Calculated properties

According to SevenNet-0 (machine-learned potential), CO2 [P6_322, no. 182] has a formation enthalpy of -0.71 eV/atom.